Relaxed structures from a DFT study of gaseous Pt(vtms)(CO)2; name: dicarbonyl(vinyltrimethylsilane)platinum

They can include metastable forms and fragments. An ion may have rearranged or come apart. Learned potentials proposed many of the starting structures.

The neutral form of Pt(vtms)(CO)2 (7 C, 12 H, 2 O, 1 Pt and 1 Si atoms, singlet), relaxed in ωB97X-D3(BJ):
23
pbc="F F F"
Pt -1.263 1.883 -0.165
C -0.019 1.264 -1.773
C 0.617 0.953 -0.528
Si 0.659 -0.778 0.166
C -0.966 -1.643 -0.182
C 0.972 -0.71 2.011
C 2.053 -1.731 -0.652
H -0.492 0.466 -2.358
H 0.337 2.105 -2.379
H 1.428 1.621 -0.207
H -1.194 -1.658 -1.26
H -1.801 -1.14 0.331
H -0.93 -2.688 0.165
H 1.122 -1.724 2.415
H 1.879 -0.125 2.236
H 0.132 -0.253 2.556
H 2.112 -2.763 -0.27
H 1.907 -1.781 -1.743
H 3.026 -1.246 -0.466
C -2.825 2.652 -1.012
O -3.732 3.115 -1.52
C -1.455 2.039 1.755
O -1.569 2.143 2.884

The cation of Pt(vtms)(CO)2 (7 C, 12 H, 2 O, 1 Pt and 1 Si atoms, charge +1, doublet), relaxed in ωB97X-D3(BJ):
23
pbc="F F F"
Pt -1.475 1.413 0.255
C -0.317 1.353 -1.654
C 0.533 1.051 -0.594
Si 0.862 -0.72 0.065
C -0.557 -1.809 -0.464
C 1.025 -0.637 1.921
C 2.467 -1.211 -0.737
H -0.822 0.556 -2.213
H -0.272 2.328 -2.153
H 1.193 1.858 -0.245
H -0.683 -1.826 -1.558
H -1.519 -1.519 -0.011
H -0.353 -2.844 -0.146
H 1.414 -1.598 2.294
H 1.736 0.147 2.228
H 0.069 -0.457 2.438
H 2.741 -2.227 -0.408
H 2.386 -1.219 -1.835
H 3.286 -0.533 -0.453
C -2.892 2.42 -0.639
O -3.685 3.022 -1.163
C -2.312 1.26 2.036
O -2.826 1.193 3.035

The anion of Pt(vtms)(CO)2 (7 C, 12 H, 2 O, 1 Pt and 1 Si atoms, charge -1, doublet), relaxed in ωB97X-D3(BJ):
23
pbc="F F F"
Pt 0.343 2.198 0.588
C -1.208 1.688 -0.769
C -0.074 0.815 -0.983
Si -0.022 -0.908 -0.335
C -0.625 -2.127 -1.66
C -1.138 -1.14 1.158
C 1.729 -1.434 0.101
H -2.103 1.294 -0.272
H -1.434 2.459 -1.516
H 0.542 1.017 -1.87
H 0.006 -2.066 -2.563
H -1.66 -1.891 -1.959
H -0.602 -3.17 -1.3
H -1.099 -2.185 1.51
H -0.821 -0.471 1.972
H -2.185 -0.901 0.912
H 1.775 -2.514 0.324
H 2.416 -1.228 -0.736
H 2.094 -0.874 0.974
C -0.493 3.387 1.82
O -1.016 4.153 2.528
C 2.221 2.038 0.919
O 3.351 1.859 1.159

The neutral form of Pt(vtms)(CO) (6 C, 12 H, 1 O, 1 Pt and 1 Si atoms, singlet), relaxed in ωB97X-D3(BJ):
21
pbc="F F F"
Pt -0.087 2.289 0.523
C 0.597 1.654 -1.432
C -0.445 0.822 -1.012
Si -0.204 -0.8 -0.105
C 1.584 -0.976 0.411
C -0.685 -2.21 -1.242
C -1.326 -0.808 1.395
H 1.645 1.368 -1.288
H 0.431 2.45 -2.166
H -1.441 1.032 -1.427
H 1.888 -0.154 1.078
H 1.732 -1.926 0.95
H 2.26 -0.98 -0.46
H -0.582 -3.181 -0.73
H -1.732 -2.114 -1.572
H -0.048 -2.23 -2.14
H -1.283 -1.779 1.914
H -1.035 -0.026 2.116
H -2.374 -0.626 1.104
C 0.391 3.666 1.704
O 0.713 4.528 2.381

The cation of Pt(vtms)(CO) (6 C, 12 H, 1 O, 1 Pt and 1 Si atoms, charge +1, doublet), relaxed in ωB97X-D3(BJ):
21
pbc="F F F"
Pt 0.521 2.027 0.361
C 0.342 1.471 -1.838
C -0.659 0.852 -1.121
Si -0.37 -0.723 -0.101
C 1.406 -0.48 0.528
C -0.449 -2.243 -1.156
C -1.586 -0.726 1.302
H 1.327 1.007 -1.972
H 0.144 2.35 -2.464
H -1.663 1.294 -1.185
H 1.782 0.51 0.921
H 1.562 -1.14 1.397
H 2.132 -0.744 -0.256
H -0.2 -3.136 -0.561
H -1.464 -2.384 -1.561
H 0.253 -2.188 -2.002
H -1.412 -1.591 1.96
H -1.52 0.185 1.918
H -2.617 -0.802 0.922
C 1.082 2.953 1.989
O 1.389 3.506 2.919

The anion of Pt(vtms)(CO) (6 C, 12 H, 1 O, 1 Pt and 1 Si atoms, charge -1, doublet), relaxed in ωB97X-D3(BJ):
21
pbc="F F F"
Pt -0.562 0.673 -2.298
C 1.489 0.842 -1.673
C 0.894 -0.323 -1.063
Si 0.149 -0.34 0.611
C -1.306 -1.528 0.708
C -0.395 1.372 1.166
C 1.393 -0.942 1.919
H 2.216 0.719 -2.486
H 1.643 1.754 -1.081
H 1.137 -1.301 -1.503
H -1.006 -2.531 0.359
H -1.684 -1.623 1.74
H -2.117 -1.176 0.053
H -1.173 1.757 0.489
H -0.791 1.344 2.197
H 0.45 2.08 1.144
H 2.28 -0.287 1.938
H 0.953 -0.953 2.932
H 1.738 -1.964 1.687
C -2.151 1.081 -3.149
O -3.159 1.346 -3.689
